Calculated properties

r2SCAN meta-GGA predicts that ordered Ta$_{0.125}$Nb$_{0.875}$ (space group I4/mmm, #139) has a ΔE$_{f}$ of 0.00 eV atom⁻¹. r²SCAN+U gives CaNiCoO$_{9}$P$_{2}$ (space group Pm, #6) a Ni 3d electron count per atom (filled states) of 8.1, a normalized first moment of the occupied Ni 3d projected density of states about the VBM of -2.84 eV, a Co 3d electron count per atom (filled states) of 6.8, a normalized first moment of the occupied Co 3d projected density of states about the VBM of -4.83 eV, a P 3p electron count per atom (filled states) of 1.0 and a normalized first moment of the occupied P 3p projected density of states about the VBM of -5.38 eV. r²SCAN+rVV10 predicts that In$_{2}$Ca$_{5}$Sb$_{6}$ (space group Pbam, #55) has a pressure derivative of the band gap of -25.7 meV/GPa, a calculated ∂E$_{g}$/∂(ln V) of 1.06 eV, a calculated V(∂E$_{g}$^dir/∂V) of 1.07 eV and a B of 41.0 GPa. Measurements on it find a bulk modulus of 38.2 GPa (speed of sound). r²SCAN+SOC predicts that ZrTh$_{3}$Sr$_{4}$N$_{8}$ (space group R-3m, #166) has a magnitude of the valence-band spin splitting of 0.00 meV, a valence-band spin-splitting constant of 0.00 eV Å, a spin-orbit-induced spin splitting in the conduction band of 0.00 meV and a spin-splitting strength α in the conduction band of 0.00 eV Å.